Calculated properties

Formula  Space group  Case  Theory  Remark  Result
tetragonal IrLaMgGe2  I-4m2, #119  ε_[001] = +1.2%, uniaxial  r²SCAN  -  density of states within about 0.2 eV of the Fermi level 0.428 states/eV per atom; energy relative to the unstrained cell 1.214 meV/atom; uniaxial stress, positive in tension 1.620 GPa
NpOSe  P4/nmm  -  PBEsol  doubtful  density of states within about 0.2 eV of the Fermi level 2.015 states/eV per atom; spin polarisation near the Fermi level 99.71 %
tetragonal Mn3W5  I4/mmm, #139  -  LDA  -  density of states within about 0.2 eV of the Fermi level 1.151 states/eV per atom; spin polarisation near the Fermi level 17.77 %; largest spin moment on one atom 0.546 μB
Pd2CuIn  P4/mmm  -2% biaxial strain in the (110) plane  HSE06  -  density of states within about 0.2 eV of the Fermi level 0.167 states/eV per atom; mean Fermi velocity 7.043 10⁵ m/s